compound & symmetry & system & method & remark & formation enthalpy [eV] \\
\hline
PbSnTe$_{2}$ & P4/nmm, no. 129 & neutral V$_{\mathrm{Te}}$ (next to 5 Pb and 1 Sn), relative to the pure elements, supercell of 32 atoms & PBE & doubtful: it includes the strain energy of another functional's geometry & 1.62 \\
Mg$_{3}$N$_{4}$Sr$_{3}$ & P2/m, no. 10 & neutral V$_{\mathrm{Mg}}$ (10-fold site), relative to the pure elements, supercell of 30 atoms & PBE & - & 3.47 \\
ordered ZrS$_{1.5}$Se$_{0.5}$ & P$\bar{3}$m1, no. 164 & neutral V$_{\mathrm{Zr}}$ (site 2 of 3), relative to the pure elements, supercell of 36 atoms & PBE+D3(BJ) & - & 7.08 \\
SeTeW & Cm, no. 8 & neutral Cu$_{\mathrm{i}}$, relative to the pure elements, supercell of 24 atoms & PET-OMAD-S (machine-learned potential) & doubtful: it includes the strain energy of another functional's geometry & 1.28 \\
MnBi2Te4 & R-3m & neutral Mn vacancy, 28-atom cell, from the pure elements & LDA & doubtful: it includes the strain energy of another functional's geometry & 0.19 \\
ordered Mg$_{0.5}$Cd$_{0.5}$Sc$_{2}$Al & R$\bar{3}$m, no. 166 & neutral Sc$_{\mathrm{Cd}}$, relative to the pure elements, supercell of 32 atoms & r²SCAN & - & 1.01 \\
Ga$_{3}$O$_{6}$Sc & R3, no. 146 & neutral Sc$_{\mathrm{Ga}}$ (site 3 of 3), relative to the pure elements, supercell of 40 atoms & PBE & - & -4.10 \\
AlBN$_{2}$ & P3m1, no. 156 & neutral B$_{\mathrm{Al}}$ (site 2 of 2), -2% biaxial epitaxial strain on (0001) (ordered-phase indexing), 32-atom simulation cell, elemental phases as reference & r²SCAN & doubtful: it includes the strain energy of another functional's geometry & 0.19 \\
CdN$_{2}$Zr & R$\bar{3}$m, no. 166 & neutral Cu$_{\mathrm{i}}$, relative to the pure elements, supercell of 28 atoms & PBEsol & - & 3.34 \\
α-cristobalite GeO2 & P41212 & neutral H interstitial, 24-atom cell, Ge-rich & PET-OMAD-S (machine-learned potential) & - & 0.75 \\
PdAs2 & I4/mmm & neutral As interstitial, 27-atom cell, As-rich & PET-OMAD-S (machine-learned potential) & doubtful: it includes the strain energy of another functional's geometry & 1.45 \\
AsFeNa & P4/nmm, no. 129 & neutral V$_{\mathrm{Na}}$, relative to the pure elements, supercell of 24 atoms & SevenNet-0 (machine-learned potential) & - & 0.76 \\
WMoRu6 & P-6m2 & neutral Mo-on-Ru antisite (site 2 of 2), 24-atom cell, from the pure elements & PET-OMAD-S (machine-learned potential) & - & 0.54 \\
IrPt2PdSi4 & Pm & neutral Si vacancy (site 3 of 4), under +2% of biaxial strain in the (001) plane (on the ordered crystal's own axes), 32-atom cell, from the pure elements & PBE & - & 2.17 \\
MgGeCS & Pmm2 & neutral S-on-Ge antisite, 32-atom cell, from the pure elements & PBE & doubtful: it includes the strain energy of another functional's geometry & 1.87 \\
m-HfO$_{2}$ & - & neutral V$_{\mathrm{Hf}}$, O-rich case, periodic cell with 24 atoms & PBEsol & doubtful: it includes the strain energy of another functional's geometry & 5.94 \\
CSi$_{7}$ & P$\bar{4}$m2, no. 115 & neutral V$_{\mathrm{Si}}$ (site 3 of 4), C-rich case, periodic cell with 32 atoms & PET-OMAD-S (machine-learned potential) & - & 2.63 \\
ordered MoS$_{0.75}$SeTe$_{0.25}$ & Pm, no. 6 & neutral V$_{\mathrm{Mo}}$ (next to 3 S, 1 Se and 2 Te), relative to the pure elements, supercell of 24 atoms & LDA & doubtful: it includes the strain energy of another functional's geometry & 4.53 \\
ordered In$_{0.5}$Al$_{0.5}$As$_{0.25}$Sb$_{0.75}$ & Pm, no. 6 & neutral Al$_{\mathrm{In}}$ (site 4 of 4), relative to the pure elements, supercell of 32 atoms & MACE-MPA-0+D3(BJ) (machine-learned potential) & - & -0.14 \\
MoSi$_{8}$Ti$_{3}$ & C222, no. 21 & neutral V$_{\mathrm{Ti}}$ (site 2 of 2), relative to the pure elements, supercell of 36 atoms & PBE & doubtful: it includes the strain energy of another functional's geometry & 3.64 \\
Pb$_{6}$S$_{5}$Se & P2/m, no. 10 & neutral V$_{\mathrm{S}}$ (site 3 of 3), relative to the pure elements, supercell of 24 atoms & rSCAN & doubtful: it includes the strain energy of another functional's geometry & 2.59 \\
Pd2Si & Pnma & neutral Pd-on-Si antisite, 24-atom cell, Pd-rich & PBEsol & - & 0.52 \\
ordered Al$_{1.5}$Ga$_{0.5}$O$_{3}$ & R3, no. 146 & neutral H$_{\mathrm{i}}$, relative to the pure elements, supercell of 40 atoms & PBE & - & 3.61 \\
O$_{2}$Si & P2$_{1}$, no. 4 & neutral V$_{\mathrm{O}}$ (site 4 of 4), O-rich case, periodic cell with 36 atoms & PBEsol & doubtful & 5.15 \\